Computed values

SiO2 (silicon(IV) oxide) (space group I-4) by GGA-PBEsol => crystal density 2.057 g/cm^3, average nearest-neighbor distance ⟨dNN⟩ 1.617 Å, lattice parameter a 8.780 Å, c lattice constant 5.035 Å, mean separation ⟨d⟩ between silicon and its 4 closest neighbors 1.619 Å [lab value: SiO2 (amorphous, fused quartz fiber): density = 2.2 g/cm³]
Al4SeS3Cl4 (space group P3m1) by HSE06+D3 => crystal density 2.385 g/cm^3, average nearest-neighbor distance ⟨dNN⟩ 2.161 Å, lattice parameter a 7.324 Å, c lattice constant 6.368 Å, mean separation ⟨d⟩ between sulfur and its 3 closest neighbors 2.304 Å, mean separation ⟨d⟩ between selenium and its 3 closest neighbors 2.416 Å
RhZn2Al (space group I-4m2) by r²SCAN => crystal density 7.933 g/cm^3, average nearest-neighbor distance ⟨dNN⟩ 2.639 Å, lattice parameter a 3.732 Å, c lattice constant 7.833 Å, mean Rh-site bond distance (CN = 12) 2.683 Å
BaPbW2O8 (space group I-4m2) by HSE => crystal density 6.295 g/cm^3, average nearest-neighbor distance ⟨dNN⟩ 1.919 Å, lattice parameter a 7.920 Å, c lattice constant 7.067 Å, mean Pb-site bond distance (CN = 8) 2.721 Å
Mg4ZnCu3 (space group P4/mmm) by r²SCAN => crystal density 4.682 g/cm^3, average nearest-neighbor distance ⟨dNN⟩ 2.719 Å, lattice parameter a 4.431 Å, c lattice constant 6.381 Å, mean Zn-site bond distance (CN = 8) 2.753 Å
CaPdRhP2 (space group I-4m2) by r²SCAN => crystal density 6.452 g/cm^3, average nearest-neighbor distance ⟨dNN⟩ 2.456 Å, lattice parameter a 4.061 Å, c lattice constant 9.718 Å, mean Rh-site bond distance (CN = 4) 2.435 Å
Ti3SeS (space group Cmcm) by r²SCAN => crystal density 4.584 g/cm^3, average nearest-neighbor distance ⟨dNN⟩ 2.500 Å, lattice parameter a 4.692 Å, b 16.75 Å, c lattice constant 4.696 Å, average first-shell bond length around the Ti site 2.685 Å
TiMoSi2 (space group Immm) by GGA-PBEsol => crystal density 5.895 g/cm^3, average nearest-neighbor distance ⟨dNN⟩ 2.530 Å, lattice parameter a 3.378 Å, b 4.409 Å, c lattice constant 7.566 Å, mean Mo-site bond distance (CN = 12) 2.740 Å